According to r2SCAN+D3(BJ), a sheet of Bi2O2BrCl (space group Imma) (1 layer) has a heat of formation of -1.38 eV atom⁻¹.

According to DFT (PBE), rock-salt HfN (space group Fm-3m) has a heat of formation of -1.75 eV atom⁻¹. Measurements on HfN (Fm-3m) find a formation enthalpy of -88.2 kcal/mol (B1, 298 K).

According to revTPSS, KF (space group Fm-3m) (remark: doubtful: it includes the strain energy of another functional's geometry) has a heat of formation of -2.68 eV atom⁻¹. In experiments on KF (Fm-3m), the formation enthalpy is -134.5 kcal/mol (from solid metal and gaseous halogen).

At the DFT (PBE) level, NiAg₃In₈ (space group #89) shows a heat of formation of -0.04 eV atom⁻¹.

According to optB88-vdW, GaAl₃SbAs₃ (space group #38) (remark: doubtful: it includes the strain energy of another functional's geometry) has a heat of formation of -0.42 eV atom⁻¹.

According to DFT (LDA), a two-dimensional crystal of TaSnSe₄ (space group #10) (number of layers: 1) (remark: doubtful: it includes the strain energy of another functional's geometry) has a heat of formation of -0.46 eV atom⁻¹.

According to DFT (r2SCAN), TaNbAsP (space group #44) has a heat of formation of -0.88 eV atom⁻¹.

At the MACE-MPA-0 (machine-learned potential) level, MgCdZn2O4 (space group P3m1) shows a heat of formation of -1.74 eV atom⁻¹.

According to rev-vdW-DF2, Sc₂Ge₂Sb₂Te₃Se₅ (space group #6) has a heat of formation of -0.67 eV atom⁻¹.

At the PBE+D3 level, Sn₄S₇Se (space group #8) (remark: doubtful: it includes the strain energy of another functional's geometry) shows a heat of formation of -0.40 eV atom⁻¹.

At the DFT (r2SCAN) level, W₂SeTe₃ (space group #6) (remark: doubtful: it includes the strain energy of another functional's geometry) shows a heat of formation of -0.23 eV atom⁻¹.

At the vdW-DF-cx level, a sheet of In6Se5S (space group Cm) (1 layer) (remark: doubtful: it includes the strain energy of another functional's geometry) shows a heat of formation of -0.48 eV atom⁻¹.

At the revTPSS level, a two-dimensional crystal of BiSc₃Se₂Te₂S₂ (remark: doubtful: it includes the strain energy of another functional's geometry) shows a heat of formation of -1.29 eV atom⁻¹.

According to MACE-MPA-0 (machine-learned potential), a two-dimensional crystal of MoAsI (space group #160) (number of layers: 1) (remark: doubtful: it includes the strain energy of another functional's geometry) has a heat of formation of 0.14 eV atom⁻¹.

At the LAK level, MgBi2O6 (space group P42/mnm) (remark: doubtful: it includes the strain energy of another functional's geometry) shows a heat of formation of -1.43 eV atom⁻¹.

At the rev-vdW-DF2 level, GeBi2S2Te2 (space group R3m) shows a heat of formation of -0.30 eV atom⁻¹.